Simulation summary

antifluorite dimagnesium silicide(110) surface, 11.2 Å slab / r²SCAN / mean distance to the nearest neighbour 2.703 Å / distance between the film's outermost nuclei 9.025 Å / shortest distance between two atoms 2.665 Å
CrTaO4 (I41md), (110) surface, 9.3 Å film / r²SCAN / mean distance to the nearest neighbour 1.901 Å / distance between the film's outermost nuclei 8.922 Å / shortest distance between two atoms 1.847 Å